Computed values

| Compound | Symmetry | System | Theory | Remark | Result | experimental value |
|---|---|---|---|---|---|---|
| MgY₂S₃ | P3̄m1 | - | PET-OMAD-S (machine-learned potential) | - | elastic stiffness c44 64.25 GPa; Poisson's ratio (Voigt–Reuss–Hill average) 0.286; v_L (polycrystal) 5.867 km s⁻¹; isotropic aggregate V_S 3.210 km s⁻¹; Debye temperature derived from elastic moduli 396.1 K | - |
| Sr2Ir3Rh | R-3m | Na substituting for Sr, 1 in 8 | PBEsol | - | ΔE_sub 1.43 eV | - |
| (101̄0)-oriented alpha-copper gallium oxide surface | - | film 5.1 angstroms in thickness | PBEsol | doubtful | vacuum work function 5.19 eV | - |
| RbBr2Cl | Cm | - | LDA | - | electron band mass 0.74 mₑ | - |
| Y₂VIr₃ | R3̄m | neutral Ir vacancy (Vac_Ir), 24 atoms per supercell | mBEEF | - | density of electronic states g(E) within roughly 0.4 eV on either side of the Fermi level 0.600 states/eV per atom | - |
| Ag₂Zn₂TeO₆ | C2/m | Zn-site Cd (Cd_Zn), 1 in every 8 substituted | HSE06 | - | calculated max. energy gap near E_F 2.077 eV; calculated HOMO-LUMO gap 2.077 eV | - |
| CaPtP | Pmc2₁ | neutral Pt vacancy (V_Pt) (site 1 of 2), supercell size: 24 atoms, reference: pure elements | r2SCAN+D3(BJ) | - | formation energy 2.60 eV | - |
| kesterite Cu₂ZnGeTe₄ | - | Ge-site Co (Co_Ge), 1 in every 4 substituted | PBEsol | doubtful: the moment doesn't fit the electron count, so bands are partly filled on this k-mesh | calculated HOMO-LUMO gap 0.000 eV | - |
| (112̄0)-oriented Mg₂Pb₃S₃Se₂ surface | R3̄m | film 4.0 angstroms in thickness | EV93 | - | electron affinity χ 2.28 eV | - |
| KNa₄I₅ | Immm | - | PBEsol | - | formation energy -1.45 eV per atom | - |
| YbAl₂Ge₂ | - | (0001)-oriented film, thickness ≈ 14 Å | LDA | - | calculated bandgap energy 0.00 eV | - |
| CuFeCoGe₂ | P2/c | Cu-site Li (Li_Cu), 1 in every 6 substituted | r²SCAN | - | unit-cell parameter a 3.881 angstrom; lattice parameter b 6.591 angstrom; c 4.901 angstrom; average bond length at the dopant site (12 nearest neighbors) 2.587 angstrom; volumetric strain based on volume per atom -0.042 % | - |
| cobalt (Co) | P6/mmm | (0001) facet, film 5.6 angstroms in thickness | PET-OMat-S (machine-learned potential) | - | surface energy σ 2.26 J/m2 | Co (phase not stated): mean surface energy = 1.95 J/m² (at melting point) |
| Y4Co4Ga | C2/m | - | HSE06 | - | calculated bandgap energy 0.00 eV | - |
| Mg₁₄GaSn | P6̄m2 | neutral antisite Sn on the Mg sublattice (Sn_Mg) (next to 1 Ga, 10 Mg and 1 Sn), 32 atoms per supercell | LDA | - | density of electronic states g(E) within roughly 0.4 eV on either side of the Fermi level 0.415 states/eV per atom | - |
| Pt₇In | Fm3̄m | In-site Ge (Ge_In), 1 in every 4 substituted | vdW-DF-cx | - | density of electronic states g(E) within roughly 0.4 eV on either side of the Fermi level 1.030 states/eV per atom | - |